DFT results

Crystal & Symmetry & System & Functional & Remark & Result \\
\hline
ordered Zr0.75Ti0.25S2 & R-3m, No. 166 & electrons in the conduction band & HSE06+SOC & - & highest power factor over relaxation time (300 K) 12 ×10¹⁰ W/(m K² s); highest power factor over relaxation time (600 K) 37 ×10¹⁰ W/(m K² s); highest power factor over relaxation time (900 K) 62 ×10¹⁰ W/(m K² s) \\
Sr4Ru4O11 & P1, No. 1 & - & r²SCAN & may be too low, without LO-TO splitting & highest phonon frequency 679 cm-1 \\